DFT results

Within transition-state theory on ωB97M-V//r²SCAN+rVV10, the reaction Si-H* + InMe3 → Si-InMe2* + CH4 (ligand exchange on a hydrogen-ended surface) on Si0.5Ge0.5(100)-(2×1), with one H on each dimer atom (1.22 nm² cell) (remark: not checked against measurements; one random arrangement of the alloy) is found to have a common logarithm of the barrier-crossing frequency per free site, in s⁻¹, from the gas at 1 Torr and 100 °C of -11.5, a common logarithm of the barrier-crossing frequency per free site, in s⁻¹, from the gas at 1 Torr and 200 °C of -9.1, a common logarithm of the barrier-crossing frequency per free site, in s⁻¹, from the gas at 1 Torr and 300 °C of -7.5, a common logarithm of the barrier-crossing frequency per free site, in s⁻¹, from the gas at 1 Torr and 400 °C of -6.4, a lg(k/s⁻¹), adsorbed state → TS, at 100 °C of -5.8 and a lg(k/s⁻¹), adsorbed state → TS, at 200 °C of -1.9.